First-principles data

crystal & space group & system & theory & remark & strong-absorption edge at α = 10 × 10⁴ cm⁻¹ [eV] & R at 589 nm [%] & refractive index at 589 nm & imaginary part of the refractive index at 589 nm & refractive index at 193 nm & imaginary part of the refractive index at 193 nm & observed \\
\hline
Mn$_{3}$WO$_{6}$ & R$\bar{3}$, #148 & - & optB88-vdW+U & not the ground state & 2.037 & 26.04 & 2.948 & 0.597 & 2.125 & 0.835 & - \\
TlI-type tin monosulfide & - & - & TASK & - & 1.955 & 41.57 & 4.456 & 0.857 & 1.335 & 2.071 & SnS (orthorhombic): refractive index 3.6 (single crystal, infrared, extrapolated to zero wavelength, excluding lattice and free-carrier parts, infrared reflection) \\
CuAu-type copper gallium telluride & - & - & DFT (r2SCAN) & - & 1.351 & 30.23 & 3.199 & 0.841 & 1.943 & 2.111 & CuGaTe2 (chalcopyrite, I-42d): refractive index 3.3 \\
monoclinic Y2O3 & C2/m & - & DFT-PBEsol & - & 4.898 & 13.89 & 2.188 & 0.000 & 2.809 & 1.003 & refractive index 1.97 (B, at 589 nm) \\
SrSbO$_{3}$ & C2/m, #12 & - & mBJ & - & 2.408 & 20.54 & 2.658 & 0.004 & 1.987 & 0.484 & - \\
scheelite-type lutetium orthovanadate & - & +3% [110] uniaxial strain, lateral dimensions fixed & DFT-PBEsol & - & 3.032 & 19.39 & 2.574 & 0.000 & 2.127 & 1.090 & - \\
Sr$_{2}$SnF$_{8}$ & C2/m, #12 & - & HLE17 & - & 7.338 & 2.752 & 1.398 & 0.000 & 1.540 & 0.018 & - \\
SeO$_{2}$ (selenium dioxide) & P4$_{2}$/mbc, #135 & -3.6% [100] uniaxial strain, lateral dimensions fixed & rev-vdW-DF2 & - & 3.726 & 16.80 & 2.389 & 0.000 & 1.536 & 1.479 & unstrained SeO2 (P42/mbc): refractive index 1.76 (at 589 nm) \\
MgC$_{2}$ (magnesium acetylide) & P4$_{2}$/mnm, #136 & under biaxial strain of +1.6% in the (001) plane, other dimensions fixed & hybrid DFT (HSE06) & - & 5.806 & 11.24 & 2.009 & 0.000 & 2.829 & 1.199 & - \\
La3Cu3Sb4 & I-43d & at 2 GPa & hybrid DFT (HSE06) & - & 1.360 & 54.94 & 4.645 & 3.060 & 1.257 & 2.509 & - \\
Cs$_{6}$TaNbTe$_{8}$ & P$\bar{4}$3m, #215 & - & DFT (r2SCAN) & - & 2.055 & 25.17 & 2.869 & 0.605 & 1.632 & 1.574 & - \\
Sr$_{2}$MgCl$_{6}$ & C2/m, #12 & - & DFT (r2SCAN) & - & 6.462 & 8.107 & 1.796 & 0.000 & 2.301 & 0.137 & - \\
NaScTe2 & R-3m & - & DFT-PBEsol & - & 1.426 & 39.75 & 3.250 & 1.875 & 1.788 & 1.905 & - \\
CaBi2GeO6 & R3 & on the lattice of CaBi2NbO6 & hybrid DFT (HSE06) & - & 4.109 & 16.02 & 2.335 & 0.000 & 2.275 & 1.532 & - \\
Hf$_{4}$ZrTiN$_{4}$O$_{6}$ & Cm, #8 & - & M06-2X & - & 6.763 & 11.43 & 2.022 & 0.000 & 2.504 & 0.000 & - \\
Bi$_{4}$Ge$_{3}$O$_{12}$ (bismuth germanate) & I4/mmm, #139 & +3% axial strain in the [110] direction & r2SCAN+D3(BJ) & - & 4.147 & 18.66 & 2.521 & 0.000 & 2.507 & 1.641 & Bi4Ge3O12 (I-43d): refractive index 2.15 (undoped) \\